{"compound": "Ge4SeTe3", "space_group": "Cm", "method": "PBEsol", "lowest Γ-point phonon frequency excluding acoustic modes (imaginary reported as negative) [cm⁻¹]": 55.93}
{"compound": "CrNi5Cu2", "space_group": "I4/mmm", "method": "PBEsol", "lowest Γ-point phonon frequency excluding acoustic modes (imaginary reported as negative) [cm⁻¹]": 154.4}
{"compound": "CoRb3H6", "space_group": "Fm-3m", "method": "SevenNet-l3i5 (machine-learned potential)", "lowest Γ-point phonon frequency excluding acoustic modes (imaginary reported as negative) [cm⁻¹]": 74.32}
{"compound": "RuNb8", "space_group": "I4/mmm", "method": "PET-MAD-S 1.6 (machine-learned potential)", "lowest Γ-point phonon frequency excluding acoustic modes (imaginary reported as negative) [cm⁻¹]": 105.9}
{"compound": "WY2", "space_group": "I4/mmm", "method": "PBEsol", "lowest Γ-point phonon frequency excluding acoustic modes (imaginary reported as negative) [cm⁻¹]": 100.8}
{"compound": "Sn2Sc6C", "space_group": "P-3m1", "method": "SevenNet-0 (machine-learned potential)", "lowest Γ-point phonon frequency excluding acoustic modes (imaginary reported as negative) [cm⁻¹]": 62.49}
{"compound": "Ni6CoW", "space_group": "Fmmm", "method": "PET-OMat-S (machine-learned potential)", "lowest Γ-point phonon frequency excluding acoustic modes (imaginary reported as negative) [cm⁻¹]": 110.5}
{"compound": "NiRaCl6", "space_group": "R-3m", "method": "PBEsol", "lowest Γ-point phonon frequency excluding acoustic modes (imaginary reported as negative) [cm⁻¹]": -42.25}